Simulation summary

At the HSE06 level, a GeSc2Te4(100) slab (I-4m2, tetragonal) (8.8 Å thick film) shows an electron affinity of 3.85 eV.